Q: What does hybrid DFT (HSE06) give for the (101) surface of TaV2Fe3 (P4/mmm) (10.7 Å film)?
A: The N(E) within ~0.2 eV of EF is 0.274 states/eV per atom.

Q: What does vdW-DF2 give for the (110) surface plane of tetragonal Sc₅Ru₄Ga intermetallic (#123) (t_film = 9.1 Å) (remark: doubtful: it includes the strain energy of another functional's geometry)?
A: The γ_surf is 1.5 J/m².

Task: estimate the rVV10 result for a sheet of Te2Se (P63mc) (4 layers) (remark: doubtful).
Answer: workfunction 5.9 eV

Q: What does hybrid DFT (HSE06) give for a neutral H interstitial in CaF2 (Pnma) (24-atom cell)?
A: The maximum displacement of a host atom from its unrelaxed position is 0.219 Å.

Task: estimate the DFT-PBEsol result for orthorhombic Ca₂SiTe₂Se₂ (#65) (remark: doubtful: the cell and its end members may not have kept one structure).
Answer: energy of mixing ΔE_mix (reference states: Ca₂SiSe₄ and Ca₂SiTe₄, both in space group Cmmm) 60.07 meV atom⁻¹

Task: estimate the hybrid DFT (HSE06) result for a neutral sulfur interstitial (Sᵢ) in triclinic MnGa₂S₂Se₂ (#1) (35-atom supercell, elemental reference states).
Answer: formation enthalpy 1.6 eV

Task: estimate the DFT (LDA) result for a tin dopant on a magnesium site (SnMg) in layered hexagonal MgMoN₂ (1 out of 8) (remark: doubtful: it includes the strain energy of another functional's geometry).
Answer: energy of substitution 5.9 eV

Q: What does HISS+SOC give for trigonal Ge₅Si₁₁ (#156)?
A: The theoretical largest gap near EF is 1.010 eV and the theoretical HOMO-LUMO energy gap ΔEHL is 1.010 eV.

Q: What does DFT-PBEsol give for the (010) surface plane of monoclinic Pd₄CuSn intermetallic (#12) (t_film = 4.3 Å) (remark: doubtful)?
A: The N(E) within ~0.2 eV of EF is 0.662 states/eV per atom.

Task: estimate the DFT-PBEsol result for the (001) cubic sodium molybdenum fluoride NaMoF₆ surface (#225) (t_film = 8.4 Å).
Answer: total magnetic moment per atom 0.1 μB/atom

Task: estimate the PET-OMat-S (machine-learned potential) result for tetragonal ScRuPtSn intermetallic (#119) (remark: without LO-TO splitting).
Answer: highest phonon wavenumber at q = 0 (without LO–TO splitting) 254 cm^-1

Q: What does vdW-DF-C09 give for an oxygen dopant on a fluorine site (OF) in tetragonal strontium copper fluoride SrCuF₄ (#140) (1 out of 16) (remark: doubtful: it includes the strain energy of another functional's geometry)?
A: The energy of substitution is 1.9 eV.

Task: estimate the DFT (r2SCAN) result for monoclinic MgCdSSe (#8).
Answer: volume per atom 26 Å3/atom

Task: estimate the DFT (r2SCAN) result for a neutral scandium-site vacancy (VSc) in tetragonal Sc₂Pd₂Ag intermetallic (#127) (30-atom supercell, elemental reference states) (remark: doubtful).
Answer: formation enthalpy 2.4 eV

Task: estimate the DFT-PBEsol result for the (100) monoclinic SiGe surface (#5) (3.5-Å-thick slab passivated with hydrogen).
Answer: theoretical direct band gap 3.601 eV

Task: estimate the DFT (r2SCAN) result for the (100) surface of CdZnSe2 (Pmn21) (8.2 Å film).
Answer: ionisation energy 6.1 eV